Calculated properties

At the G₀W₀@r2SCAN level, Na2Li2CaP2 (R-3m) (start: r²SCAN) shows a minimum over k of E_c(k) − E_v(k) in r2SCAN-based G0W0 of 2.61 eV and an energy difference between the lowest direct and fundamental quasiparticle gaps (G₀W₀, r²SCAN starting point) of 0.17 eV.
According to G₀W₀@r2SCAN, rhombohedral indium monoselenide (start: r²SCAN) has a minimum over k of E_c(k) − E_v(k) in r2SCAN-based G0W0 of 1.44 eV and an energy difference between the lowest direct and fundamental quasiparticle gaps (G₀W₀, r²SCAN starting point) of 0.00 eV. Experiment gives it a smallest direct gap of 1.35 eV (rhombohedral).